Computed values

| Crystal | Case | Functional | D(E) averaged from about 0.4 eV below to about 0.4 eV above EF [states/eV per atom] |
|---|---|---|---|
| CsCl-type RuV | hafnium atom occupying a ruthenium lattice site (Hf_Ru), 6.25% Hf-doped | HSE06 | 0.804 |